Computed values

[r²SCAN] NaSrLaZn3O6 [P1, triclinic]: lattice thermal conductivity in its best direction at 300 K by the Boltzmann equation in r2SCAN = 2.06 W/(m K)
[r²SCAN] ZnGa2GeN4 [I-42m, tetragonal], temperature: 300: lattice thermal conductivity in its best direction at 300 K by the Boltzmann equation in r2SCAN = 88.56 W/(m K), mean lattice thermal conductivity with one isotope of each element at 300 K by the Boltzmann equation in r2SCAN = 95.30 W/(m K), share of the heat-carrying phonons' scattering that is by four-phonon collisions at 300 K by the Boltzmann equation in r2SCAN = 3.4 %, free path beyond which half of the heat is carried at 300 K by the Boltzmann equation in r2SCAN = 330.4 nm, lattice thermal conductivity along a at 300 K by the Boltzmann equation in r2SCAN = 84.66 W/(m K), lattice thermal conductivity along b at 300 K by the Boltzmann equation in r2SCAN = 84.66 W/(m K)
[r²SCAN] NbCoSn half-Heusler: lattice thermal conductivity in its best direction at 300 K by the Boltzmann equation in r2SCAN = 22.62 W/(m K)
[r²SCAN+rVV10] HgIn2O4 [Fd-3m, cubic], temperature: 300, grain: 20: lattice thermal conductivity in its best direction at 300 K by the Boltzmann equation in r2SCAN = 4.13 W/(m K), mean lattice thermal conductivity with one isotope of each element at 300 K by the Boltzmann equation in r2SCAN = 4.15 W/(m K), share of the heat-carrying phonons' scattering that is by four-phonon collisions at 300 K by the Boltzmann equation in r2SCAN = 13.1 %, free path beyond which half of the heat is carried at 300 K by the Boltzmann equation in r2SCAN = 7.9 nm, lattice thermal conductivity along a at 300 K by the Boltzmann equation in r2SCAN = 4.13 W/(m K), lattice thermal conductivity along b at 300 K by the Boltzmann equation in r2SCAN = 4.13 W/(m K)
[r²SCAN+rVV10] Cs4ZnBeSn2Te8 [P42/nnm, tetragonal]: lattice thermal conductivity in its best direction at 300 K by the Boltzmann equation in r2SCAN = 1.61 W/(m K)
[r²SCAN] CsVN2 [C2/c]: lattice thermal conductivity in its best direction at 300 K by the Boltzmann equation in r2SCAN = 30.29 W/(m K)
[r²SCAN] Lu3YO6 [R3, rhombohedral], temperature: 300: lattice thermal conductivity in its best direction at 300 K by the Boltzmann equation in r2SCAN = 11.66 W/(m K), mean lattice thermal conductivity with one isotope of each element at 300 K by the Boltzmann equation in r2SCAN = 11.42 W/(m K), share of the heat-carrying phonons' scattering that is by four-phonon collisions at 300 K by the Boltzmann equation in r2SCAN = 3.0 %, free path beyond which half of the heat is carried at 300 K by the Boltzmann equation in r2SCAN = 130.5 nm, lattice thermal conductivity along a at 300 K by the Boltzmann equation in r2SCAN = 11.66 W/(m K), lattice thermal conductivity along b at 300 K by the Boltzmann equation in r2SCAN = 11.66 W/(m K)
[r²SCAN+rVV10] InSiSe3 [P-31m, trigonal]: lattice thermal conductivity in its best direction at 300 K by the Boltzmann equation in r2SCAN = 4.26 W/(m K)